Calculated properties

amorphous oxide of In and Ga in the atomic ratio 1:2, In atom (bonded to 4 O at 2.04 to 2.16 Å), sample 4, generated by quenching, no defect introduced / r²SCAN with semicore states (remark: such values missed their lab check, which had only other elements; a learned potential made the glass) / quadrupole coupling C_Q of ¹¹⁵In -233 MHz
amorphous In-Ga-Zn oxide (In:Ga:Zn = 3:2:1), In atom (bonded to 6 O; 3.00 Å from the defect) at interstitial H (charge -1; as H on metal; nearest metals Zn at 1.8 Å, In at 1.9 Å, Ga at 2.6 Å, Ga at 3.0 Å and In at 3.0 Å) / r2SCAN (remark: such values missed their lab check, which had only other elements; a learned potential made the glass; usually not the lowest form at this charge) / quadrupole coupling C_Q of ¹¹⁵In -138 MHz / field-gradient asymmetry η 0.73
amorphous oxide of In and Zn in the atomic ratio 2:1, In atom (bonded to 5 O at 2.05 to 2.25 Å), sample 6, generated by quenching, no defect introduced / r²SCAN with semicore states (remark: such values missed their lab check, which had only other elements; a learned potential made the glass) / quadrupole coupling C_Q of ¹¹⁵In -217 MHz
amorphous In-Ga-Zn oxide (In:Ga:Zn = 2:3:1), In atom (neighbours O at 2.06, 2.07, 2.07, 2.09 and 2.43 Å; nearest metal Ga at 2.94 Å; 2.76 Å from the defect) at interstitial H (charge +1; as a hydroxyl; nearest metals In at 2.5 Å, In at 2.6 Å, In at 2.8 Å, In at 2.9 Å and Ga at 3.1 Å) / LAK on r²SCAN geometries (remark: such values missed their lab check, which had only other elements; a learned potential made the glass) / quadrupole coupling C_Q of ¹¹⁵In 492 MHz / field-gradient asymmetry η 0.37